DFT results

[GGA-PBEsol] AlSnS2 (space group R-3m): density of states within about 0.4 eV of the Fermi level = 0.212 states/eV per atom
[r2SCAN+SOC] TaNb₂Ge₂ (space group P4/mbm), As-on-Ge substitution (As_Ge), site fraction 1/12: density of states within about 0.4 eV of the Fermi level = 0.523 states/eV per atom
[r2SCAN+SOC] MgY₃Rh₈ (space group Cm), neutral Rh vacancy (V_Rh) (site 1 of 4), supercell size: 36 atoms: density of states within about 0.4 eV of the Fermi level = 0.739 states/eV per atom
[r2SCAN+rVV10] HfZrGa₂ (space group C2), neutral O in an interstitial position (Oᵢ), supercell size: 32 atoms: density of states within about 0.4 eV of the Fermi level = 0.451 states/eV per atom